Calculations on Ca6AgAuAl4 (I4/mmm) (on the lattice of Ca6AgAuIn4) with PBEsol yield a mean distance to the nearest neighbour of 3.203 Å and a mean distance from the Al site to its 14 nearest neighbours of 3.457 Å.

With HSE06, we obtain for yttrium zirconium nitride (Y2ZrN3) (C2/m) a density of states within about 0.4 eV of the Fermi level of 0.164 states/eV per atom and a highest zone-centre vibration of the computed cell of 579.3 cm⁻¹.

With PBEsol, we obtain for Zn2Pb2S3Se (R-3m) a formation energy of -0.47 eV/atom.

With PBEsol, we obtain for Mo2S3Se (Imm2) a formation energy of -0.70 eV/atom.

With N12, we obtain for the Sr-Ir compound Sr2Ir (Fm-3m) a formation energy of 0.19 eV/atom.

With vdW-DF3-opt2, we obtain for Sr3AlO (Pm-3m) a density of states within about 0.2 eV of the Fermi level of 1.020 states/eV per atom.

With AM05, we obtain for indium tin antimonide (InSnSb2) (R-3m) a formation energy of -0.01 eV/atom.

With GAM, we obtain for ZnSb2S (R3m) a mean electron effective mass of 0.28 m_e.

With PBEsol+SOC, we obtain for Ag4SnSb (P4/mmm) (+1% biaxial strain in the (110) plane) a density of states within about 0.2 eV of the Fermi level of 0.335 states/eV per atom.

Calculations on the Ta-Al compound Ta4Al3 (P6/mmm) with PET-MAD-S 1.6 (machine-learned potential) yield a volume of 16.5 Å³/atom.

Calculations on Ni4Sc2BCSi2 (Amm2) with PBEsol yield a formation energy of -0.60 eV/atom.

With HSE06+D3(BJ), we obtain for TiTe3 (P21/m) (at 8 GPa) (remark: without LO-TO splitting) a highest zone-center phonon frequency of 316 cm-1.

With HSEsol+SOC, we obtain for titanium tin platinum sulfide (TiSnPtS6) (R3) (+2.4% biaxial strain in the (0001) plane) a theoretical band gap of 1.00 eV.

With PET-OMat-S (machine-learned potential), we obtain for the Zr-Nb-Co compound Zr2NbCo2 (Immm) a formation energy of -0.25 eV/atom.

With SevenNet-l3i5 (machine-learned potential), we obtain for hafnium tantalum niobium carbide (Hf2Ta3NbC6) (P-3m1) a shear modulus (Hill average) of 164.4 GPa, a Young's modulus (Hill average) of 414.9 GPa, an elastic constant C11 of 492.6 GPa, an elastic constant C12 of 170.6 GPa, an elastic constant C13 of 201.9 GPa and an elastic constant C33 of 484.2 GPa.

With OFR2, we obtain for the Sc-Rh-Pt compound ScRhPt2 (P4/mmm) (+1% uniaxial strain along [100]) a volume of 15.3 Å³/atom.